With DFT (r2SCAN), we obtain for a neutral oxygen vacancy defect (Vac_O) in Ba8HfTi7O24 (space group I4mm) (site 8d at 0.25 0 0.12, O-rich) an E_f (unrelaxed) of 6.37 eV.

With DFT (r2SCAN), we obtain for a neutral zirconium vacancy defect (Vac_Zr) in Zr6Rh7Al16 (space group Fm-3m) (Zr-rich) an E_f (unrelaxed) of 3.60 eV and a change in total magnetic moment of -1.9 μB.

With DFT (r2SCAN), we obtain for a neutral hydrogen vacancy defect (Vac_H) in Rb2Cu(H2P2O7)2·2H2O (space group P-1) (site 2i at 0.25 0.46 0.03, H-rich) an E_f (unrelaxed) of 2.85 eV and a change in total magnetic moment of 1 μB.

With DFT (r2SCAN), we obtain for a neutral scandium vacancy defect (Vac_Sc) in Sc5Si3 (space group P63/mcm) (site 4d at 1/3 2/3 0, Sc-rich) an E_f (unrelaxed) of 3.07 eV and a change in total magnetic moment of 0.0 μB.